First-principles data

- CuLaSrO4 (space group No. 107), neutral V_O: DFT (r2SCAN) change of the net moment by a vacancy 0.00 μB
- Ag4Mg8ZnAl3Te16 (space group P1), neutral Mg vacancy: DFT (r2SCAN) change of the net moment by a vacancy 0.00 μB
- FeGa7BAs9O36 (space group No. 5), neutral V_O: DFT (r2SCAN) change of the net moment by a vacancy 0.00 μB
- V4FeMn15N20 (space group No. 83), neutral v_N: DFT (r2SCAN) change of the net moment by a vacancy 0.32 μB
- CaMgMo6Se8 (space group P-1), neutral Se vacancy: DFT (r2SCAN) change of the net moment by a vacancy 0.00 μB
- Sc2Te2Se (space group No. 194), neutral V_Se: DFT (r2SCAN) change of the net moment by a vacancy 0.00 μB
- Pd3Co2Fe (space group No. 65), neutral V_Fe: DFT (r2SCAN) change of the net moment by a vacancy -2.89 μB
- AlGe2Se (space group No. 164), neutral V_Se: r2SCAN+rVV10 change of the net moment by a vacancy 0.00 μB
- InSiAsO6 (space group No. 149), neutral V_O: DFT (r2SCAN) change of the net moment by a vacancy 0.00 μB
- SrPbSe2 (space group R-3m), neutral Pb vacancy: r2SCAN+rVV10 change of the net moment by a vacancy 0.00 μB
- LiLa3Mg2Ag3As6 (space group Cm), neutral La vacancy: DFT (r2SCAN) change of the net moment by a vacancy 0.60 μB
- Al3Pm8N6 (space group No. 164), neutral V_Al: DFT (r2SCAN) (remark: 4f moments left out) change of the net moment by a vacancy 0.00 μB
- TiHf4N5 (space group No. 166), neutral V_N: DFT (r2SCAN) change of the net moment by a vacancy 0.00 μB
- Ga3Bi2Ac3O12 (space group No. 230), neutral V_Ga: DFT (r2SCAN) change of the net moment by a vacancy 0.94 μB
- Al3Y8AsO19 (space group No. 4), neutral V_O: DFT (r2SCAN) change of the net moment by a vacancy 0.00 μB
- InYN2 (space group No. 156), neutral V_In: DFT (r2SCAN) change of the net moment by a vacancy 0.00 μB